Task: estimate the PBEsol+SOC result for an isolated sheet of Ca2MnBr6 (C2/m) (1 monolayer).
Answer: largest spin moment on one atom 4.421 μB and largest orbital moment on one atom, in size 0.010 μB

Q: What does r²SCAN+rVV10 give for rubidium nickel tribromide (P6_3/mmc) (remark: not the ground state)?
A: The largest spin moment on one atom is 1.539 μB.

Task: estimate the PBEsol result for the UAg2Tl2Se4 (010) surface (C2/m) (4.2 Å thick film).
Answer: largest spin moment on one atom 1.799 μB

Q: What does r²SCAN+rVV10 give for the Rb2VSe5 (001) surface (C2) (4.9 Å thick film) (remark: not the ground state)?
A: The largest spin moment on one atom is 1.087 μB.

Task: estimate the r²SCAN result for scheelite-type dysprosium vanadate.
Answer: largest spin moment on one atom 4.933 μB
Experiment gives DyVO4 (phase not stated) an ordered moment of 9.1 μB (for Dy, 1.5 K, Mössbauer spectroscopy).

Task: estimate the PBEsol result for vanadyl difluoride (Pnn2).
Answer: largest spin moment on one atom 0.768 μB

Q: What does TASK give for murdochite-type Mg6MnO8?
A: The largest spin moment on one atom is 3.066 μB.

Q: What does HSE06 give for Eu2PBr (R-3m)?
A: The largest spin moment on one atom is 6.703 μB.

Task: estimate the PBEsol result for Cr substituting for Ni (site 1 of 3) in Mg3Ni5O8 (R-3m) (1 in 10) (remark: not the ground state).
Answer: largest spin moment on one atom 2.609 μB

Q: What does HISS give for the MgMnF4 (001) surface (C2/c) (5.5 Å thick film)?
A: The largest spin moment on one atom is 4.451 μB.

Q: What does r²SCAN+rVV10 give for the (110) surface of Ni2Ge3O8 (C2/m) (9.8 Å film)?
A: The largest spin moment on one atom is 1.676 μB.

Q: What does HSE06 give for the NaLiCuF6 (11-20) surface (P312) (10.1 Å thick film)?
A: The largest spin moment on one atom is 1.290 μB.

Task: estimate the LDA result for Cd2CuP2O8 (P-1).
Answer: largest spin moment on one atom 0.000 μB

Task: estimate the r²SCAN result for Gd12AsO17 (P31m).
Answer: largest spin moment on one atom 6.952 μB

Task: estimate the r²SCAN result for MnAs2F12 (P-1).
Answer: largest spin moment on one atom 4.447 μB

Q: What does PBEsol give for the Na2UO3 (010) surface (C2/m) (10.2 Å thick film)?
A: The largest spin moment on one atom is 1.487 μB.

Q: What does LDA give for a sheet of CoBr2 (P-3m1) (4 layers)?
A: The largest spin moment on one atom is 2.354 μB.

Q: What does r²SCAN give for a neutral Se monovacancy (V_Se) in AgInSeO5 (C2/c) (simulation box of 32 atoms)?
A: The largest spin moment on one atom is 0.270 μB.

Q: What does PBEsol+SOC give for K2NiCl5 (I4mm)?
A: The largest spin moment on one atom is 0.651 μB and the largest orbital moment on one atom, in size is 0.019 μB.

Q: What does HSE06 give for an isolated sheet of MoTlOCl4 (C2) (layer count 2)?
A: The largest spin moment on one atom is 0.867 μB.

Task: estimate the TASK result for Y2MnSe2S2 (Imma).
Answer: largest spin moment on one atom 4.508 μB

Q: What does optPBE-vdW give for the neptunium triiodide (0001) surface (P6_3/m) (9.1 Å thick film) (remark: not the ground state)?
A: The largest spin moment on one atom is 4.019 μB.

Task: estimate the PBEsol result for monoclinic gadolinia (C2/m).
Answer: largest spin moment on one atom 6.851 μB

Task: estimate the LDA result for nickel metavanadate (Amm2).
Answer: largest spin moment on one atom 1.520 μB

Task: estimate the SOGGA result for CuMnGaS3 (P1).
Answer: largest spin moment on one atom 3.969 μB

Task: estimate the HSE06 result for a Re-for-W substitution (Re_W) in huanzalaite (magnesium tungsten oxide) (1 out of 4) (remark: doubtful: two programs disagree under PBEsol).
Answer: largest spin moment on one atom 0.477 μB

Task: estimate the HSEsol result for EuFCl (P4/nmm).
Answer: largest spin moment on one atom 6.734 μB

Q: What does r²SCAN give for PtPd2Ni5 (Pmm2)?
A: The largest spin moment on one atom is 0.931 μB.

Task: estimate the r²SCAN+rVV10 result for CrAuSe4 (P2/m).
Answer: largest spin moment on one atom 2.989 μB

Q: What does r²SCAN give for Bi substituting for Mg (site 2 of 2) in MgS (Pmmn) (1 in 24) (remark: doubtful: the result may have an error that comes from the set-up or the analysis)?
A: The largest spin moment on one atom is 0.315 μB.

Task: estimate the HSE06 result for the (010) surface of Sc2MnNiO6 (P21/c) (8.0 Å film) (remark: not the ground state).
Answer: largest spin moment on one atom 2.748 μB

Task: estimate the r²SCAN result for S substituting for I (next to 4 K and 2 Na) in K3Na2I5 (Immm) (1 in 15) (remark: doubtful: two programs disagree under PBEsol).
Answer: largest spin moment on one atom 0.808 μB